Task: estimate the r²SCAN on HSE06 geometries result for the Ge–Fe complex (Ge_{Si}–Feᵢ) in Si-I (charge +1, spin 3/2, about Cs symmetry).
Answer: summed spin population Σρ(Fe) 2.58 electrons, summed spin population Σρ(Ge) -0.02 electrons and summed spin population Σρ(Si) 0.44 electrons

Q: What does HSE06 give for Fe replacing Ti (FeTi) in anatase O₂Ti (I4₁/amd, #141) (charge -2, spin 2, about D2d symmetry)?
A: The summed spin population Σρ(Fe) is 3.75 electrons, the summed spin population Σρ(O) is 0.29 electrons and the summed spin population Σρ(Ti) is -0.04 electrons.

Q: What does HSE06 give for Fe replacing Ga (FeGa) in wurtzite GaN (P6₃mc, #186) (charge -1, spin 2, about Cs symmetry)?
A: The summed spin population Σρ(Fe) is 3.64 electrons, the summed spin population Σρ(Ga) is 0.07 electrons and the summed spin population Σρ(N) is 0.28 electrons.

Q: What does HSE06 give for Fe replacing Hf (FeHf) in monoclinic HfO₂ (charge -2, spin 2, about C1 symmetry)?
A: The summed spin population Σρ(Fe) is 3.74 electrons, the summed spin population Σρ(Hf) is 0.02 electrons and the summed spin population Σρ(O) is 0.24 electrons.